## Cd2GeAs4 in Pnma, interstitial Cl
r2SCAN, against HSE06's band edges results
donor ionization energy ΔED from the conduction band edge: 0.31 eV
acceptor ionisation energy (EA − EV): 0.35 eV
depth of the defect's deepest level from the nearer band edge: 0.31 eV

## Bi2OSe2 in P4/nmm, Co-on-Bi substitution
r2SCAN+rVV10, against HSE06's band edges results
donor ionization energy ΔED from the conduction band edge: 0.95 eV
acceptor ionisation energy (EA − EV): 0.25 eV
depth of the defect's deepest level from the nearer band edge: 0.25 eV

## Pb3TiO5 in P21, interstitial H
r2SCAN, against HSE06's band edges results
donor ionization energy ΔED from the conduction band edge: 1.00 eV
depth of the defect's deepest level from the nearer band edge: 1.00 eV
acceptor ionisation energy (EA − EV): 2.56 eV
ΔE_form(H_i, q = +1, EF = E_VBM) for a H2 gas reservoir: -1.16 eV

## BeZnSi2P4 in I-4, interstitial Co
r2SCAN, against HSE06's band edges results
donor ionization energy ΔED from the conduction band edge: 1.05 eV
acceptor ionisation energy (EA − EV): 1.58 eV
depth of the defect's deepest level from the nearer band edge: 0.92 eV

## Cu2MgSiS4 in Pmn21, interstitial H
r2SCAN, against HSE06's band edges results
donor ionization energy ΔED from the conduction band edge: 1.82 eV
depth of the defect's deepest level from the nearer band edge: 1.25 eV
acceptor ionisation energy (EA − EV): 1.25 eV
formation energy of interstitial H⁺ with the Fermi level at the valence band maximum: 0.85 eV

## Ca4Ta6O19 in I23, Ti-on-Ta substitution
r2SCAN, against HSE06's band edges results
donor ionization energy ΔED from the conduction band edge: 3.08 eV
acceptor ionisation energy (EA − EV): 1.20 eV
depth of the defect's deepest level from the nearer band edge: 1.20 eV

## Sn(SCN)F in Pnma, interstitial K
r2SCAN+rVV10, against HSE06's band edges results
donor ionization energy ΔED from the conduction band edge: 0.93 eV
depth of the defect's deepest level from the nearer band edge: 0.93 eV

## Ag2MgSiTe4 in I-42m, Cr-on-Si substitution
r2SCAN+rVV10, against HSE06's band edges results
donor ionization energy ΔED from the conduction band edge: 1.31 eV
acceptor ionisation energy (EA − EV): 0.78 eV
depth of the defect's deepest level from the nearer band edge: 0.65 eV
defect emission peak energy: 0.62 eV
classical capture barrier: 0.60 eV

## scheelite-type YVO4, Ir-on-vanadium substitution
r2SCAN, against HSE06's band edges results
donor ionization energy ΔED from the conduction band edge: 2.29 eV
acceptor ionisation energy (EA − EV): 3.17 eV
depth of the defect's deepest level from the nearer band edge: 2.11 eV

## HgCd2Te3 in Cc, interstitial Na
a hydrogen-like model (on r2SCAN+rVV10's band mass) results
remark: a hydrogen-like estimate
donor ionization energy ΔED from the conduction band edge: 0.01 eV
depth of the defect's deepest level from the nearer band edge: 0.01 eV

## Ba2Cu2S3 in C2/m, interstitial Ag
r2SCAN+rVV10, against HSE06's band edges results
donor ionization energy ΔED from the conduction band edge: 0.31 eV
acceptor ionisation energy (EA − EV): 1.20 eV
depth of the defect's deepest level from the nearer band edge: 0.31 eV

## Cd2ZnTe3 in Cc, B-on-Cd substitution
a hydrogen-like model (on r2SCAN+rVV10's band mass) results
remark: a hydrogen-like estimate
donor ionization energy ΔED from the conduction band edge: 0.01 eV
depth of the defect's deepest level from the nearer band edge: 0.01 eV